Computed values

Formula	Case	Functional	Remark	Bulk-to-segregation-site energy difference for the solute, substitutional in bulk CuAl2 as reference (negative = exothermic segregation) [eV]
Al-site Ta at the symmetric tilt grain boundary with (101) boundary plane and [010] tilt axis in θ-CuAl2	X_Al substitutional at the GB, distance to GB plane 2.4 Å, one X atom per 0.92 nm²	DFT (r2SCAN)	not checked against measurements; a lower structure of the clean boundary exists	-0.06